Ba2ZnNAs (P21/m) by GGA-PBEsol => theoretical largest energy gap near the Fermi level 0.593 eV, theoretical energy gap between occupied and unoccupied states 0.593 eV